Calculated properties

Compound; Space group; System; Method; Remark; Result
orthorhombic Sc3As2S; Immm, orthorhombic; (010) face, 5.3 Å film; LDA; doubtful: it includes the strain energy of another functional's geometry; surface energy 0.9 J/m2
Ga5AlP2Sb4; P3m1; In substituting for Al, 1 in 4; SCAN+rVV10; doubtful: it includes the strain energy of another functional's geometry; substitution energy 0.3 eV
tetragonal CdZn4S4Se; I-4m2, tetragonal; substitutional I impurity at the Se site, 1 in 5; GGA-PBEsol; -; substitution energy 1.7 eV
HfTi2SiC4; P3m1; In substituting for Ti (site 1 of 2), 1 in 8; HISS; doubtful; calculated widest gap near the Fermi level 1.012 eV